First-principles data

AlB2GaSb4 (#25) / rev-vdW-DF2 / theoretical density 5.278 g cm⁻³ / mean NN distance 2.508 angstrom / a-axis length 3.697 angstrom / b 5.362 angstrom / lattice parameter c 9.606 angstrom / mean Sb-site bond distance (CN = 3) 2.559 angstrom
As2Ba (#191) / GGA-PBEsol / theoretical density 5.752 g cm⁻³ / mean NN distance 2.925 angstrom / a-axis length 4.574 angstrom / lattice parameter c 4.576 angstrom / mean As-site bond distance (CN = 3) 2.641 angstrom
CoAl2 (P-3m1), spins alternating (0001) planes / DFT-LDA / theoretical density 4.807 g cm⁻³ / mean NN distance 2.400 angstrom
GeTi (#221) / GGA-PBEsol / theoretical density 6.385 g cm⁻³ / mean NN distance 2.730 angstrom / a-axis length 3.153 angstrom / mean Ge-site bond distance (CN = 8) 2.730 angstrom; vs observed: GeTi (orthorhombic, Pmm2): density = 5.86 g/cm³
ordered In0.5Ga0.5O (#160) / rev-vdW-DF2 / theoretical density 5.524 g cm⁻³ / mean NN distance 1.984 angstrom / a-axis length 3.210 angstrom / lattice parameter c 21.89 angstrom / mean In-site bond distance (CN = 3) 2.331 angstrom
CuIr (#123) / GGA-PBEsol / theoretical density 16.45 g cm⁻³ / mean NN distance 2.623 angstrom / a-axis length 2.654 angstrom / lattice parameter c 3.665 angstrom / mean Cu-site bond distance (CN = 12) 2.633 angstrom
BInN2 (#156) / rev-vdW-DF2 / theoretical density 6.391 g cm⁻³ / mean NN distance 1.868 angstrom / a-axis length 2.976 angstrom / lattice parameter c 10.41 angstrom / avg. 1NN shell distance (In site) 2.096 angstrom
GeHf2O8Si (#119) / GGA-PBEsol / theoretical density 7.175 g cm⁻³ / mean NN distance 1.771 angstrom / a-axis length 6.654 angstrom / lattice parameter c 6.124 angstrom / mean Ge-site bond distance (CN = 4) 1.754 angstrom
Ge2Y2Te5 (P-3m1) / GGA-PBEsol / theoretical density 5.931 g cm⁻³ / mean NN distance 2.957 angstrom / a-axis length 4.246 angstrom / lattice parameter c 17.23 angstrom / mean Y-site bond distance (CN = 6) 3.064 angstrom
willemite-II silicon nitride (#220) / GGA-PBEsol / theoretical density 3.462 g cm⁻³ / mean NN distance 1.748 angstrom / a-axis length 6.457 angstrom / mean Si-site bond distance (CN = 4) 1.748 angstrom; vs observed: Si3N4 (β, P63/m): density = 3200 kg/m³
BNS2Zr4 (#164) / GGA-PBEsol / theoretical density 6.190 g cm⁻³ / mean NN distance 2.408 angstrom / a-axis length 3.420 angstrom / lattice parameter c 12.02 angstrom
GeInScTe4 (#67) / GGA-PBE / theoretical density 5.769 g cm⁻³ / mean NN distance 2.953 angstrom / a-axis length 8.464 angstrom / b 12.09 angstrom / lattice parameter c 8.358 angstrom
ordered Si0.5Ge0.5 (#166) / GGA-PBEsol / theoretical density 3.930 g cm⁻³ / mean NN distance 2.373 angstrom / a-axis length 3.920 angstrom / lattice parameter c 19.18 angstrom / mean Ge-site bond distance (CN = 4) 2.413 angstrom
PdTi3 (#221) / GGA-PBEsol / theoretical density 6.572 g cm⁻³ / mean NN distance 2.816 angstrom / a-axis length 3.983 angstrom / mean Pd-site bond distance (CN = 12) 2.816 angstrom
Al2LaN3 (#164) / GGA-PBEsol / theoretical density 5.869 g cm⁻³ / mean NN distance 2.168 angstrom / a-axis length 3.125 angstrom / lattice parameter c 7.861 angstrom / mean Al-site bond distance (CN = 6) 2.120 angstrom
CCrHfN (#156) / GGA-PBEsol / theoretical density 10.69 g cm⁻³ / mean NN distance 2.107 angstrom / a-axis length 2.888 angstrom / lattice parameter c 5.517 angstrom / mean Cr-site bond distance (CN = 6) 2.061 angstrom